Computed values

Within DFT-HSE06, In at the Al position in alpha-Al₂O₃ (uncharged) is found to have a distance between In and its 3 nearest O neighbours of 2.00 Å, a k_stretch(In–O) for the 3 nearest O atoms of 14.4 eV/Å², an In–O distance (4th to 6th nearest O atoms) of 2.18 Å and an In–O stretching force constant for the 4th to 6th nearest O atoms of 5.2 eV/Å². Within DFT-HSE06, In at the Hf position in m-HfO₂ (in the q = -1 charge state) is found to have a shortest In–O interatomic distance of 2.09 Å, an In–O stretching force constant for the nearest O atom of 7.4 eV/Å², an interatomic distance r_In–O (2nd nearest O) of 2.11 Å, an In–O stretching force constant for the 2nd nearest O atom of 6.4 eV/Å², an In–O distance (3rd nearest O atom) of 2.17 Å and an In–O bond-stretching force constant k (3rd closest O atom) of 4.3 eV/Å².